Q: What does r2SCAN meta-GGA give for Si4Se3 (space group Pmmn)?
A: The atomic volume is 24.9 Å³ per atom.

Q: What does r²SCAN+rVV10 give for Tl3(CO3)F (space group P63/m)?
A: The E_f is -1.41 eV atom⁻¹.

Task: estimate the r2SCAN meta-GGA result for MgNi2O4 (space group I41/amd).
Answer: density 4.93 g/cm³, energy relative to competing phases 29 meV/atom, cohesion energy 4.81 eV atom⁻¹ and DOS at the Fermi level 0.03 per eV per atom

Task: estimate the r²SCAN+rVV10 result for BaGa2Se4 (space group Cccm).
Answer: net spin moment 0.00 μ_B/atom

Task: estimate the r2SCAN meta-GGA result for Ni3Pt4Al (space group I4/mmm).
Answer: atomic volume 13.3 Å³ per atom

Q: What does DFT (r²SCAN) give for Mg2VO3 (space group P-3m1) (start: r²SCAN)?
A: The energy gap Eg of the r²SCAN calculation used as input to G₀W₀ is 1.95 eV.

Task: estimate the r²SCAN+rVV10 result for La6Ge2SbTe3 (space group C2/m).
Answer: atomic volume 33.2 Å³ per atom

Q: What does r2SCAN meta-GGA give for Mg2Pd21P6 (space group Fm-3m)?
A: The E_f is -0.56 eV atom⁻¹.